We ran DFT-LDA on In6PAs5 (P3m1) and found that its crystallographic density Dx is 5.623 g/cm3, its average nearest-neighbor distance is 2.587 Å, its a-axis length is 4.239 Å, its lattice constant c is 20.77 Å and its average distance from the In site to its 4 nearest neighbors is 2.596 Å.